Computed values

* In-Ga-Zn oxide (amorphous, 2:1:1 metal atomic ratio), O atom (bonded to 2 In, 1 Ga and 1 Zn; 2.38 Å from the defect) at an O vacancy holding one H (charge -1; as H on metal; the missing O was bonded to 1 In, 2 Ga and 1 Zn; nearest metals Ga at 1.6 Å, Ga at 1.6 Å, Zn at 2.1 Å, In at 2.1 Å and In at 3.7 Å): LAK on r2SCAN geometries (remark: such values missed their lab check; a learned potential made the glass; it may ionize in a larger cell; metals trap two of the electrons, and in HSE06 such forms are almost never as stable as charge +1) ¹⁷O C_Q -1.24 MHz
* GaAs(110) (clean surface), Si atom (in Cl2HSi; bonded to H and 2 Cl, and to As of the surface) of reacted SiHCl3 (split into Cl2HSi (on As) and Cl (on Ga)), adsorbed at a surface density of 0.74 × 10¹⁴ per cm²: r2SCAN on r2SCAN+rVV10 geometries (remark: other products may be lower) ground-state q_Bader(Si) 2.41 e, Q_Bader of Si (final state, incl. core-hole charge) 1.49 e, Bader electrons gained by the adsorbate upon core-hole creation (overestimates the charge transfer) 0.89
* the reaction H2* + F* → HF* + H* on Hf/N-terminated HfN(100): optB88-vdW//rev-vdW-DF2 (remark: the same calculation in rev-vdW-DF2 missed its lab check; freeing the products takes more than this barrier; only an estimate, as no saddle converged; a reactant or product has no intact minimum) reaction barrier referenced to the separately adsorbed reactants 1.61 eV
* amorphous InGaZnO4 slab bearing 6.9 OH per square nanometer of surface, loss peak (mostly the O-H stretch of hydrogen-bonded OH bonded to Ga) in the infrared difference spectrum (after less before, reacting groups only, field normal to the surface, 20 cm-1 line width) of the step O-ZrCl3* + H2O → O-ZrCl2(OH)* + HCl (earlier: ZrCl4 binds at O-H and loses Cl as HCl), 1.2 nm² per periodic cell: r2SCAN+rVV10 (remark: not checked against measurements; one small patch, and a learned potential made the glass; other bonds also changed, which the equation doesn't show; the product may have lower forms) loss of infrared intensity per cell, expressed as that of a single line of equal height 1.1 km/mol